LDA predicts that Sc3As2 (space group Pnma, #62) has a theoretical band-gap energy of 0.00 eV.
r²SCAN+rVV10 gives Te replacing Br (TeBr) in RbBrCl2 (space group R-3m, #166) (1/12 substitution) a substitution energy of 1.05 eV.
HSE06 gives SnCo4Sc5 (space group P4/mmm, #123) (remark: doubtful: it includes the strain energy of another functional's geometry) a formation energy of -0.45 eV per atom.
r2SCAN predicts that ordered Ba0.5Ca0.5 (space group R-3m, #166) has a lattice constant a of 4.184 angstrom and a lattice parameter c of 20.96 angstrom.